{"compound": "monoclinic Mo3S2SeTe3", "space_group": "Cm, No. 8", "system": "pressure: 4 GPa", "method": "r2SCAN+D3(BJ)", "lattice parameter a [Å]": 12.92, "lattice parameter b [Å]": 3.338, "lattice parameter c [Å]": 10.38, "calculated density [g cm⁻³]": 7.332, "nearest-neighbor distance averaged over all atoms [Å]": 2.500, "shortest bond length from Mo to its first coordination sphere [Å]": 2.376}
{"compound": "monoclinic Ga4PSb3", "space_group": "Cm, No. 8", "system": "under biaxial strain of -1.6% in the (001) plane", "method": "r2SCAN", "lattice parameter a [Å]": 15.41, "lattice parameter b [Å]": 4.137, "lattice parameter c [Å]": 7.306, "calculated density [g cm⁻³]": 5.395, "nearest-neighbor distance averaged over all atoms [Å]": 2.499, "shortest bond length from Ga to its first coordination sphere [Å]": 2.405}
{"compound": "monoclinic V2Cu", "space_group": "P2_1/m, No. 11", "method": "r2SCAN", "lattice parameter a [Å]": 2.444, "lattice parameter b [Å]": 4.262, "lattice parameter c [Å]": 7.275, "calculated density [g cm⁻³]": 7.267, "nearest-neighbor distance averaged over all atoms [Å]": 2.444, "β angle of the conventional unit cell [deg]": 93.94}
{"compound": "Tl2HfBr2I4", "space_group": "C2/m", "method": "HSE06", "lattice parameter a [Å]": 13.60, "lattice parameter b [Å]": 8.206, "lattice parameter c [Å]": 8.154, "calculated density [g cm⁻³]": 5.692, "nearest-neighbor distance averaged over all atoms [Å]": 2.921, "β angle of the conventional unit cell [deg]": 126.4}